First-principles data

Compound  Space group  Functional  Elastic Debye temperature [K]
CoMoNi₂  Cmcm, #63  DFT-PBEsol  482.7
Ir₂Pt₂Rh₃  C2/m, #12  DFT-r2SCAN  404.4
Bi₃Cs₃S₃SeTe₂  Cm, #8  DFT-r2SCAN  175.3
CuGaO₆SiSn  R3, #146  MACE-MPA-0 (machine-learned potential)  506.8
La2FeCoO6  R-3  PET-OMat-S (machine-learned potential)  502.6
Co₂PdPt  P1̄, #2  PET-OMat-S (machine-learned potential)  319.7
SbTi₅  Cmmm, #65  DFT-PBEsol  385.9
NNi₂Ti₆  C2/m, #12  DFT-PBEsol  455.8